BEEF-vdW gives NbW4Si10 [I4/mmm, no. 139] an enthalpy of formation of -0.34 eV atom⁻¹.

SG4 gives Zr substituting for Ca in CaAu2Al [R-3m] (1 in 8) (remark: doubtful: it includes the strain energy of another functional's geometry) an energy of substitution of 0.77 eV.

HSE03 gives a (010)-oriented LuWO4 surface [P2/c, no. 13] (5.5 Å thick) a calculated electronic band gap of 0.00 eV.

PBEsol predicts that Te on the Sb site (site 2 of 4) in ordered In0.6Ga0.4P0.2Sb0.8 [R3m, no. 160] (on 1 of 16 sublattice sites) has an electronic density of states near the Fermi level (within about 0.4 eV) of 0.118 states/eV per atom.